Computed values

Task: estimate the unimolecular rate theory on PBE0-D3(BJ) result for gaseous Al(Me-amd)(C2H5)2 (10 Pa in 100 Pa of N2, Me-amd: N,N'-dimethylacetamidinate) (remark: the same calculation in ωB97M-V missed its lab check on main-group rates).
Answer: log10 of the total one-step unimolecular decomposition rate in s⁻¹ (400 °C) -2.2